[DFT (r2SCAN)] AsN2Pu4Sb2 in C2/m: 2p orbital population per N atom (occupied states) = 3.7, band center ε_2p − EF of occupied N states = -3.48 eV
[DFT (r2SCAN)] BrCo2Gd2 in P-6m2: modulus of the bromine nuclear quadrupole coupling e²Qq/h = 40.7 MHz, Br NQR frequency ν_NQR (highest line) = 20.4 MHz
[DFT (r2SCAN)] Ga11In3 in Immm: ε″ (interband, 3 eV) = 7.1, ε″ (interband, 5 eV) = 1.5
[DFT (r2SCAN)] Ta3AsTe3 in P63/m: wavelength of the dip in reflectivity = 430 nm, dip reflectivity R_dip = 35 %
[r²SCAN shifted to the HSE06 gap] NaO3 in Imm2: lowest photon energy with direct absorption coefficient α_dir ≥ 1 μm⁻¹ = 3.46 eV, computed absorption onset relative to the band gap = 0.13 eV, lowest photon energy with direct absorption coefficient α_dir ≥ 10 μm⁻¹ = 3.46 eV, direct-transition absorption coefficient α(589 nm) = 0.00 per μm, η_max of an ideal 0.5 μm thick solar cell (direct transitions only) = 0.7 %
[DFT (r2SCAN)] ScY in Pmma: saturation magnetization = 0.28 T, spin polarization at the Fermi level = -5 %
[DFT (r2SCAN)] CuPdSb2 in P-3m1: computed electronic band gap = 0.00 eV
[DFT (r2SCAN)] Co3Mn in Immm: average interband ε₂ between 800 and 2500 nm = 24
[DFT (r2SCAN)] FeLa2Sn2 in C2/m: DOS at the Fermi level = 0.47 per eV per atom
[DFT (r2SCAN)] AlFe6Si in P4/mmm: CIE 1976 lightness = 83, a* coordinate in CIELAB color space = 1, color parameter b* = 8, colour coordinate C* (CIELAB) = 8
[r²SCAN shifted to the HSE06 gap] Cs2H4Ni in I4/mmm: n(E ⊥ c) at 589 nm = 1.74, refractive index along the c axis at 589 nm = 1.82
[r²SCAN+rVV10] C5H8N4OS in P21/c: Bader partial charge averaged over C sites = 0.57 e, Bader partial charge averaged over H sites = 0.33 e, Bader partial charge averaged over O sites = -1.27 e, Bader partial charge averaged over N sites = -1.09 e, Bader partial charge averaged over S sites = 0.18 e
[DFT (r2SCAN)] CuSc2Tm in Pnma: plasma energy ħω_p = 1.37 eV, vF,rms = 1.49 ×10⁵ m/s, resistivity–mean free path product (ρλ) = 41.9 ×10⁻¹⁶ Ω m², lowest free-carrier plasma energy = 1.20 eV, Drude plasma energy (maximum over directions) = 1.56 eV, ρλ along the most favorable axis = 33.3 ×10⁻¹⁶ Ω m²
[DFT (r2SCAN)] Pt12CuSn3 in P4/mmm: ΔHf = -0.31 eV/atom
[DFT (r2SCAN)] YCuZn6 in R-3m: nearest-neighbour bond length d(Cu–Zn) = 2.45 angstrom, dNN(Zn–Zn) = 2.47 angstrom, nearest-neighbour bond length d(Y–Zn) = 2.99 angstrom
[DFT (r2SCAN)] BaO4SrZr in I4mm: effective hole mass parallel to the ab plane = 5.0 m0, hole mass parallel to the c-axis = 1.4 m0